Computed values

DFT-PBEsol gives Na3VSe4 in Immm a formation energy of -0.71 eV/atom. DFT-PBEsol gives FeNi2Au in R-3m a formation energy of 0.12 eV/atom.